DFT results

Crystal	Symmetry	Method	Volume [Å³ per atom]
Ag2 As1 Li1 Se4	I-42m	r²SCAN+rVV10	25.3
Ca2 Tb3 Te6	C2/m	r²SCAN+rVV10	32.7
CrB-type YCo	-	r²SCAN	20.9
Ho2 Zn1	I4/mmm	vdW-DF3-opt2	24.4
S2 Sn1	P2₁/c	HSE06+D3	26.7
Au3 Sc5	P6₃/mcm	r²SCAN+rVV10	20.4
Al1 B4 Mn2	Immm	r²SCAN	8.4
Li2 Nb6 O30 Ti7	P3	HSE	11.8